DFT results

Calculations on the oxygen-oxygen pair (O(N)–Oᵢ) in β-silicon nitride (charge 0, spin 1/2, on the N site with 3 Si at a mean 1.73 Å, about Cs symmetry, nucleus: N with 3 Si at 1.71 to 1.74 Å, 2.58 Å from the atom with the most spin) with PBEsol on HSE06 geometries yield an a_iso(¹⁴N) of 0.39 MHz, a dipolar hyperfine coupling T of ¹⁴N (A∥ = A_iso + 2T) of 2.97 MHz, a ¹⁴N nuclear quadrupole coupling constant of -1.81 MHz and a spin density integrated over the atom's Voronoi cell of 0.052 electrons.
With HSE06 hybrid DFT, we obtain for a vacancy of Ga in wurtzite GaN (P63mc) (charge -2, spin 1/2, about Cs symmetry, nucleus: N with 4 Ga at 1.94 to 1.96 Å, 2.97 Å from the atom with the most spin, mean of 2 alike) an a_iso(¹⁴N) of 4.97 MHz, a dipolar hyperfine coupling T of ¹⁴N (A∥ = A_iso + 2T) of 2.00 MHz, a ¹⁴N nuclear quadrupole coupling constant of -0.05 MHz, a spin density integrated over the atom's Voronoi cell of 0.035 electrons, a net s-electron spin within the atom's projector augmented-wave sphere of 0.002 electrons and a p-projected spin magnetization within the atom's PAW sphere of 0.025 electrons.
Calculations on nitrogen at an interstitial site (Nᵢ) in monoclinic gallium(III) oxide (charge +1, spin 1, about Cs symmetry, nucleus: N with 1 O at 1.22 Å and 2 Ga at 2.04 to 2.05 Å, part of the defect and with the most spin) with HSE06 hybrid DFT yield an a_iso(¹⁴N) of 16.3 MHz, a dipolar hyperfine coupling T of ¹⁴N (A∥ = A_iso + 2T) of -15.6 MHz, a ¹⁴N nuclear quadrupole coupling constant of 1.70 MHz, a η of 0.65, a spin density integrated over the atom's Voronoi cell of 1.072 electrons and a net s-electron spin within the atom's projector augmented-wave sphere of 0.024 electrons.
With PBEsol on HSE06 geometries, we obtain for copper at the silicon position (CuSi) in sinoite (disilicon dinitride oxide) (charge -1, spin 1, about C1 symmetry, nucleus: N with 2 Si at 1.67 Å and 1 Cu at 1.87 Å, 1.87 Å from the atom with the most spin) an a_iso(¹⁴N) of 4.82 MHz, a dipolar hyperfine coupling T of ¹⁴N (A∥ = A_iso + 2T) of 4.65 MHz, a ¹⁴N nuclear quadrupole coupling constant of -1.47 MHz and a spin density integrated over the atom's Voronoi cell of 0.197 electrons.
With HSE06 hybrid DFT, we obtain for a vacancy of B in h-BN (P63/mmc) (at the measured lattice, charge -2, spin 1/2, about Cs symmetry, nucleus: N with 3 B at 1.43 to 1.47 Å, 2.47 Å from the atom with the most spin, mean of 2 alike) an a_iso(¹⁴N) of 7.41 MHz, a dipolar hyperfine coupling T of ¹⁴N (A∥ = A_iso + 2T) of 1.20 MHz, a ¹⁴N nuclear quadrupole coupling constant of -0.06 MHz, a spin density integrated over the atom's Voronoi cell of 0.018 electrons, a net s-electron spin within the atom's projector augmented-wave sphere of 0.003 electrons and a p-projected spin magnetization within the atom's PAW sphere of 0.014 electrons.
With DD-PBE0 on HSE06 geometries, we obtain for the arsenic-nitrogen pair (As(Si)–Nᵢ) in 4H-silicon carbide (4H polytype, charge +1, spin 1/2, on the quasi-cubic site of Si, about C1 symmetry, nucleus: N with 1 C at 1.35 Å and 2 Si at 1.70 to 1.72 Å, part of the defect, 1.35 Å from the atom with the most spin) an a_iso(¹⁴N) of -2.23 MHz, a dipolar hyperfine coupling T of ¹⁴N (A∥ = A_iso + 2T) of 5.05 MHz, a ¹⁴N nuclear quadrupole coupling constant of -3.38 MHz and a spin density integrated over the atom's Voronoi cell of 0.080 electrons.
With r2SCAN on HSE06 geometries, we obtain for nitrogen at the oxygen position (NO) in zinc(II) oxide (ZnO) (charge +1, spin 1, about C1 symmetry, nucleus: N with 4 Zn at 2.01 to 2.25 Å, part of the defect and with the most spin) (remark: this charge is never the stable one; in a test radical the isotropic part was over 25% off the all-electron value) an a_iso(¹⁴N) of 35.0 MHz and a dipolar hyperfine coupling T of ¹⁴N (A∥ = A_iso + 2T) of -14.5 MHz.
Calculations on arsenic at the aluminum position (AsAl) in aluminum nitride (AlN) (charge +1, spin 1/2, about Cs symmetry, nucleus: N with 3 Al at 1.88 to 1.91 Å and 1 As at 2.04 Å, with the most spin) with DD-PBE0 on HSE06 geometries (remark: this charge is never the stable one) yield an a_iso(¹⁴N) of 77.4 MHz, a dipolar hyperfine coupling T of ¹⁴N (A∥ = A_iso + 2T) of 13.0 MHz, a ¹⁴N nuclear quadrupole coupling constant of 2.22 MHz and a spin density integrated over the atom's Voronoi cell of 0.261 electrons.